Al7BN8 in Cm, #8, Ar interstitial defect, an ordered alloy; HSE06 hybrid DFT (remark: the carriers may be the host's own; a lower state may be missing; this method missed its lab check); lower end of the stable charge-state range -2 e
ordered In0.25Al0.75P in P-43m, #215, Cl interstitial defect, an ordered alloy; HSE06 hybrid DFT (remark: a lower state may be missing; a further charge may be stable; this method missed its lab check); lower end of the stable charge-state range -1 e
ferroelectric lithium niobate, substitutional Sn on the Nb site; DD-RSH-CAM (remark: a charge may not be stable; a further charge may be stable; this method missed its lab check); lower end of the stable charge-state range -2 e